Calculations on Ag₂BeS₄Sn (space group I-42m) with r²SCAN yield a formation energy of -0.51 eV per atom.
Calculations on InPaO3 (space group Pm-3m) with r²SCANh yield a formation energy of -2.87 eV per atom.
With r²SCAN, we obtain for C₃CsF₁₅Hf₆N₆O₂ (space group P3m1) a formation energy of -2.90 eV per atom.
With r²SCAN+rVV10, we obtain for FNW (space group P6₃mc) a formation energy of -0.93 eV per atom.
Calculations on ordered Ga₀.₇₅Al₀.₂₅N (space group Pmn2₁) with r²SCAN yield a formation energy of -0.90 eV per atom.
Calculations on Sr3SnS4 (space group I-43m) with r²SCAN yield a formation energy of -1.97 eV per atom.
Calculations on AuRb (space group Fm-3m) with r²SCAN yield a formation energy of -0.25 eV per atom.
With r²SCAN+rVV10, we obtain for Hf3O2S4 (space group Pnnm) a formation energy of -2.41 eV per atom.
With r²SCAN+rVV10, we obtain for Cl₄OsSc₄ (space group C2/c) a formation energy of -1.74 eV per atom.
Calculations on Ra2Pb (space group Pnma) with HSE06 yield a formation energy of -0.52 eV per atom.
Calculations on ZrRuRhAl (space group F-43m) with r²SCAN yield a formation energy of -0.96 eV per atom.
With optB86b-vdW, we obtain for As₃Y₄ (space group R-3m) a formation energy of -1.35 eV per atom.